Simulation summary

[DFT (r2SCAN)] ZrPdZn₂ in F4̄3m: shortest Pd–Zn distance = 2.75 Å, shortest Zr–Pd distance = 2.75 Å, shortest Zr–Zn distance = 2.75 Å
[r2SCAN+rVV10] TlAgZn₂Cl₆ in C2/c: zz component of the Tl electric-field-gradient tensor in its principal axis system = 7.13 ×10²¹ V/m², ηQ(Tl) = 0.54, zz component of the Ag electric-field-gradient tensor in its principal axis system = -11.6 ×10²¹ V/m², ηQ(Ag) = 0.09, zz component of the Zn electric-field-gradient tensor in its principal axis system = 2.89 ×10²¹ V/m², ηQ(Zn) = 0.58